{"formula": "V2CGa", "sg": "R-3m, #166", "xc": "LDA", "formation energy [eV per atom]": -0.5}
{"formula": "HfZr2MoN4", "sg": "Pmmm, #47", "xc": "GAM", "formation energy [eV per atom]": -0.7}
{"formula": "In6NP4As", "sg": "P3m1, #156", "xc": "optPBE-vdW", "formation energy [eV per atom]": -0.1}
{"formula": "BaLaZn2Sb2", "sg": "P-3m1, #164", "xc": "PBEsol", "formation energy [eV per atom]": -0.7}
{"formula": "BaAu3Ga", "sg": "I4mm, #107", "xc": "SevenNet-l3i5 (machine-learned potential)", "formation energy [eV per atom]": -0.6}
{"formula": "ordered Mg0.75Hg0.25Se", "sg": "Pm-3m, #221", "xc": "PBEsol", "formation energy [eV per atom]": -1.0}
{"formula": "ScNaSSe", "sg": "R3m, #160", "xc": "GAM", "formation energy [eV per atom]": -1.2}
{"formula": "InGaB3As5", "sg": "Cm, #8", "xc": "PET-MAD-S 1.6 (machine-learned potential)", "formation energy [eV per atom]": 0.0}